DFT results

[SCAN+rVV10] In2Ga2AlSb5 (space group I-4m2): ΔEf = -0.13 eV per atom
[r2SCAN] AlGaP2Te6Se2 (space group P1): ΔEf = -0.17 eV per atom
[HSE06] Ti2Au2C (space group R-3m) (remark: doubtful: it includes the strain energy of another functional's geometry): ΔEf = -0.62 eV per atom
[PBEsol+SOC] PbSn3Se4 (space group Cmmm) (remark: doubtful: it includes the strain energy of another functional's geometry): ΔEf = -0.46 eV per atom
[rSCAN] Ni2GaAl (space group P4/mmm): ΔEf = -0.52 eV per atom
[PBEsol] Cu2MnSiSe4 (space group I-42m): ΔEf = -0.29 eV per atom
[r2SCAN] Sc6As2PSe3 (space group C2/m): ΔEf = -1.79 eV per atom
[BLYP] RbIrSe2 (space group R-3m): ΔEf = -0.62 eV per atom